First-principles data

According to r²SCAN, B2 RhIn (-2% biaxial strain parallel to (001)) has a density of states within about 0.2 eV of the Fermi level of 0.337 states/eV per atom, a mean Fermi velocity of 6.539 10⁵ m/s and a mean in-plane stress, positive in tension of -0.199 GPa.